crystal & space group & case & theory & single-atom (Einstein) wavenumber (stiffest axis, with all other atoms held) [cm-1] & single-atom (Einstein) wavenumber (middle axis, with all other atoms held) [cm-1] & single-atom (Einstein) wavenumber (softest axis, with all other atoms held) [cm-1] \\
\hline
HfSiO$_{4}$ & I4$_{1}$/amd, tetragonal & Si antisite on the Hf site next to a missing O atom, charge -1, C1 symmetry, atom: the defect's Si, with 3 O as neighbours & r²SCAN & 456 & 424 & 363 \\